Formula & Space group & System & Functional & Remark & Result \\
\hline
BaMg2Ag4Zn & R-3m & (11-20) surface, 4.6 Å film & HSE06 & - & calculated electronic band gap 0.00 eV \\
Mo5B2P & Fmmm & As substituting for P, 1 in 4 & PBEsol & - & density of states within about 0.4 eV of the Fermi energy 0.648 states/eV per atom \\
PbGe2Br6 & - & neutral Br vacancy (next to 3 Ge) in a sheet, 27-atom cell & LDA & doubtful & net magnetic moment of the simulation cell (spin only) 0.500 μ_B; highest spin magnetic moment among all atomic sites 0.233 μ_B \\
Zr$_{3}$NbCu$_{2}$ & P4/mmm, no. 123 & W incorporated on the Nb sublattice (W$_\text{Nb}$), 1 in 4 & optB88-vdW & doubtful: it includes the strain energy of another functional's geometry & ΔE$_{sub}$ -0.04 eV \\